Computed values

We ran r2SCAN+rVV10 on B<sub>2</sub>O<sub>2</sub>S [P2<sub>1</sub>/m] and found that its ρ<sub>calc</sub> is 2.04 g/cm^3, its energy relative to competing phases is 41 meV per atom and its cohesive energy is 6.12 eV per atom.
We ran DFT-r2SCAN on Mg<sub>5</sub>ZnTi<sub>4</sub>V<sub>2</sub>N<sub>12</sub> [C2/m] and found that its net magnetic moment μ is 0.0 Bohr magnetons per atom.
We ran DFT-r2SCAN on SrCoSb<sub>2</sub>S<sub>5</sub> [P2<sub>1</sub>/m] and found that its net magnetic moment μ is 0.0 Bohr magnetons per atom.
We ran DFT-r2SCAN on Sr<sub>2</sub>Mo<sub>2</sub>N<sub>5</sub> [Pmm2] and found that its ΔE<sub>f</sub> is -0.9 eV per atom.
When V<sub>3</sub>(PO<sub>4</sub>)<sub>2</sub> (vanadium(II) phosphate) [C2/m] is calculated with r2SCAN+U, the ρ<sub>calc</sub> is 4.25 g/cm^3 and the energy relative to competing phases is 21 meV per atom.
When GaRuO<sub>4</sub> [P2<sub>1</sub>2<sub>1</sub>2] is calculated with DFT-r2SCAN, the calculated band-gap energy is 0.4 eV.
We ran r2SCAN+rVV10 on the (0001) surface of MgZnBi [P-3m1] and found that its WF is 4.2 eV.
We ran DFT-r2SCAN on NbSiTe [P4/nmm] and found that its net magnetic moment μ is 0.0 Bohr magnetons per atom.